- ZnPbTe2 [R3m, no. 160], +2% biaxial strain in the (0001) plane, other dimensions held: optB88-vdW mean electron mass 0.18 electron masses